substitutional N at the O site in amorphous InGaZnO<sub>4</sub> quenched at 270 K/ps (on a fourfold-coordinated O site with Ga (1.90, 2.04 Å) and In (2.12, 2.30 Å) neighbors in the defect-free host) was studied in HSE06 (remark: a learned potential made the glass; not checked against measurements, and a related check on crystals missed; the RPA puts such levels lower in energy; one site in one model), where its transition level below conduction band (+1/-1) equals 0.58 eV.